DFT results

## H-terminated Ge(111) with one H per top-layer Ge atom, etch step (*Ge)GeH2(OH) + H(g) → *Ge• + GeH3(OH)(g) (H• breaking the last Ge-Ge back bond), cell area 1.25 nm²
r²SCAN+rVV10 results
remark: this method missed its lab check on barriers; no saddle was found; semilocal DFT tends to lower or remove radicals' barriers
reaction barrier with respect to the path's starting point: 0.00 eV
overall barrier including desorption (largest rise from any state to a later one): 0.26 eV

## amorphous SiO2 with 4.1 OH per nm², reaction O-H* + O-SiMe2Cl* → (O)2SiMe2* + HCl (later ligand exchange; following O-H* + SiMe2Cl2 → O-SiMe2Cl* + HCl; the grafted Si is bonded to one O of the surface), 1.45 nm² cell
rev-vdW-DF2//r²SCAN+rVV10 results
remark: r2SCAN+rVV10 missed its lab check on barriers; one patch of a glass that a learned potential made
activation energy: 1.25 eV
reverse barrier from the adsorbed products: 0.99 eV